Calculated properties

Sc2Sn2O7 (space group C2/m, no. 12) by rigid-ion Morse (force field) → volume 14 Å³ per atom
Ga3AlSbAs3 (space group P3m1, no. 156) by HSE06 hybrid DFT → volume 24 Å³ per atom
Sn3ZrSe8 (space group P-3m1, no. 164) by r2SCAN+rVV10 → volume 26 Å³ per atom
ScAlN2 (space group P3m1, no. 156) by PET-OMat-S (machine-learned potential) → volume 13 Å³ per atom